Formula, Space group, Functional, Result
Fr2SeI4, I4/mmm, r2SCAN+rVV10, m_e* (DOS) 3.0 m0; CB effective density of states at room temperature 1.3e+20 cm⁻³; spacing of the two lowest CBs 0.78 eV; hole effective mass m_p* 6.7 m0; effective hole mass for density of states calculations 10 m0; hole effective density of states (Nv) at room temperature 8e+20 cm⁻³
KMnCl₃, "P4/mbm, #127", r2SCAN+U, m_e* (DOS) 1.7 m0; CB effective density of states at room temperature 5.4e+19 cm⁻³; spacing of the two lowest conduction bands in the spin channel of the CBM 0.00 eV; hole effective mass m_p* 6.1 m0; effective hole mass for density of states calculations 14 m0; hole effective density of states (Nv) at room temperature 1.4e+21 cm⁻³
Rb₂Li₂CaBr₆, "C2/m, #12", r2SCAN+rVV10, m_e* (DOS) 0.39 m0; CB effective density of states at room temperature 6e+18 cm⁻³; spacing of the two lowest CBs 0.96 eV; hole effective mass m_p* 2.3 m0; effective hole mass for density of states calculations 4.3 m0; hole effective density of states (Nv) at room temperature 2.2e+20 cm⁻³
Ba₂TeSe₂, "I4/mmm, #139", r2SCAN+rVV10, m_e* (DOS) 0.78 m0; CB effective density of states at room temperature 1.7e+19 cm⁻³; spacing of the two lowest CBs 0.00 eV; hole effective mass m_p* 0.69 m0; effective hole mass for density of states calculations 2.8 m0; hole effective density of states (Nv) at room temperature 1.2e+20 cm⁻³
AgInGa₂Br₈, "P3̄, #147", r2SCAN+rVV10, m_e* (DOS) 0.42 m0; CB effective density of states at room temperature 6.7e+18 cm⁻³; spacing of the two lowest CBs 0.75 eV; hole effective mass m_p* 3.5 m0; effective hole mass for density of states calculations 6.8 m0; hole effective density of states (Nv) at room temperature 4.4e+20 cm⁻³
pyrochlore Dy₂Ti₂O₇, -, r2SCAN, m_e* (DOS) 1.7 m0; CB effective density of states at room temperature 5.6e+19 cm⁻³; spacing of the two lowest CBs 0.00 eV; hole effective mass m_p* 1.3 m0; effective hole mass for density of states calculations 5.3 m0; hole effective density of states (Nv) at room temperature 3.1e+20 cm⁻³
Ag3VS4, Pmn21, r2SCAN, m_e* (DOS) 6.4 m0; CB effective density of states at room temperature 4.1e+20 cm⁻³; spacing of the two lowest CBs 0.00 eV; hole effective mass m_p* 0.87 m0; effective hole mass for density of states calculations 0.91 m0; hole effective density of states (Nv) at room temperature 2.2e+19 cm⁻³
Li4CuNpO6, C2, r2SCAN, m_e* (DOS) 10 m0; CB effective density of states at room temperature 8.3e+20 cm⁻³; spacing of the two lowest conduction bands in the spin channel of the CBM 0.85 eV; hole effective mass m_p* 13 m0; effective hole mass for density of states calculations 8.9 m0; hole effective density of states (Nv) at room temperature 6.6e+20 cm⁻³
In2Nb3Cl9, C2/m, r2SCAN, m_e* (DOS) 16 m0; CB effective density of states at room temperature 1.5e+21 cm⁻³; spacing of the two lowest CBs 0.00 eV; hole effective mass m_p* 2.6 m0; effective hole mass for density of states calculations 2.1 m0; hole effective density of states (Nv) at room temperature 7.7e+19 cm⁻³
TlZnMoF₆, "Imma, #74", r2SCAN+U, m_e* (DOS) 2.3 m0; CB effective density of states at room temperature 8.6e+19 cm⁻³; spacing of the two lowest conduction bands in the spin channel of the CBM 0.61 eV; hole effective mass m_p* 35 m0; effective hole mass for density of states calculations 20 m0; hole effective density of states (Nv) at room temperature 2.2e+21 cm⁻³
RbSrAlF₆, "Imma, #74", r2SCAN, m_e* (DOS) 0.54 m0; CB effective density of states at room temperature 1e+19 cm⁻³; spacing of the two lowest CBs 2.14 eV; hole effective mass m_p* 11 m0; effective hole mass for density of states calculations 20 m0; hole effective density of states (Nv) at room temperature 2.2e+21 cm⁻³
CaMgB₁₄, "Imma, #74", r2SCAN, m_e* (DOS) 0.55 m0; CB effective density of states at room temperature 1e+19 cm⁻³; spacing of the two lowest CBs 1.31 eV; hole effective mass m_p* 1.1 m0; effective hole mass for density of states calculations 3.0 m0; hole effective density of states (Nv) at room temperature 1.3e+20 cm⁻³
SrFeIrO6, P312, r2SCAN+U, m_e* (DOS) 11 m0; CB effective density of states at room temperature 9.4e+20 cm⁻³; spacing of the two lowest conduction bands in the spin channel of the CBM 0.03 eV; hole effective mass m_p* 24 m0; effective hole mass for density of states calculations 16 m0; hole effective density of states (Nv) at room temperature 1.5e+21 cm⁻³
Cs₂OsCl₅F, "I4mm, #107", r2SCAN+rVV10, m_e* (DOS) 21 m0; CB effective density of states at room temperature 2.5e+21 cm⁻³; spacing of the two lowest conduction bands in the spin channel of the CBM 0.00 eV; hole effective mass m_p* 3.1 m0; effective hole mass for density of states calculations 4.0 m0; hole effective density of states (Nv) at room temperature 2e+20 cm⁻³
Rb₂PdI₂Cl₄, "I4/mmm, #139", r2SCAN+rVV10, m_e* (DOS) 0.53 m0; CB effective density of states at room temperature 9.8e+18 cm⁻³; spacing of the two lowest CBs 0.79 eV; hole effective mass m_p* 1.2 m0; effective hole mass for density of states calculations 4.4 m0; hole effective density of states (Nv) at room temperature 2.3e+20 cm⁻³
PbLuCuS₃, "Cmcm, #63", r2SCAN, m_e* (DOS) 1.5 m0; CB effective density of states at room temperature 4.6e+19 cm⁻³; spacing of the two lowest CBs 0.34 eV; hole effective mass m_p* 1.6 m0; effective hole mass for density of states calculations 3.3 m0; hole effective density of states (Nv) at room temperature 1.5e+20 cm⁻³
Bi₄TaO₈Cl, "P4/mmm, #123", r2SCAN, m_e* (DOS) 0.32 m0; CB effective density of states at room temperature 4.5e+18 cm⁻³; spacing of the two lowest CBs 0.60 eV; hole effective mass m_p* 1.8 m0; effective hole mass for density of states calculations 2.7 m0; hole effective density of states (Nv) at room temperature 1.1e+20 cm⁻³
BiMnF5, C2/c, r2SCAN+U, m_e* (DOS) 1.2 m0; CB effective density of states at room temperature 3.5e+19 cm⁻³; spacing of the two lowest conduction bands in the spin channel of the CBM 1.49 eV; hole effective mass m_p* 7.7 m0; effective hole mass for density of states calculations 14 m0; hole effective density of states (Nv) at room temperature 1.3e+21 cm⁻³
CsUVO₆, "P2₁/c, #14", r2SCAN, m_e* (DOS) 7.9 m0; CB effective density of states at room temperature 5.6e+20 cm⁻³; spacing of the two lowest CBs 0.00 eV; hole effective mass m_p* 6.2 m0; effective hole mass for density of states calculations 6.5 m0; hole effective density of states (Nv) at room temperature 4.2e+20 cm⁻³
CaMg₃GeN₄, "Cm, #8", r2SCAN, m_e* (DOS) 0.27 m0; CB effective density of states at room temperature 3.5e+18 cm⁻³; spacing of the two lowest CBs 2.38 eV; hole effective mass m_p* 1.2 m0; effective hole mass for density of states calculations 3.5 m0; hole effective density of states (Nv) at room temperature 1.7e+20 cm⁻³
Ca₆Sn₂O, "Fm3̄m, #225", r2SCAN, m_e* (DOS) 0.39 m0; CB effective density of states at room temperature 6.1e+18 cm⁻³; spacing of the two lowest CBs 0.00 eV; hole effective mass m_p* 1.6 m0; effective hole mass for density of states calculations 6.0 m0; hole effective density of states (Nv) at room temperature 3.7e+20 cm⁻³
Na₃NiO₃, "P1̄, #2", r2SCAN+U, m_e* (DOS) 20 m0; CB effective density of states at room temperature 2.3e+21 cm⁻³; spacing of the two lowest conduction bands in the spin channel of the CBM 0.06 eV; hole effective mass m_p* 10 m0; effective hole mass for density of states calculations 8.6 m0; hole effective density of states (Nv) at room temperature 6.3e+20 cm⁻³
KIn2I3, I4/mmm, r2SCAN+rVV10, m_e* (DOS) 1.0 m0; CB effective density of states at room temperature 2.6e+19 cm⁻³; spacing of the two lowest CBs 0.10 eV; hole effective mass m_p* 0.39 m0; effective hole mass for density of states calculations 1.3 m0; hole effective density of states (Nv) at room temperature 3.7e+19 cm⁻³
YAuTe₂, "Cm, #8", r2SCAN+rVV10, m_e* (DOS) 1.7 m0; CB effective density of states at room temperature 5.7e+19 cm⁻³; spacing of the two lowest CBs 0.41 eV; hole effective mass m_p* 0.51 m0; effective hole mass for density of states calculations 1.1 m0; hole effective density of states (Nv) at room temperature 2.8e+19 cm⁻³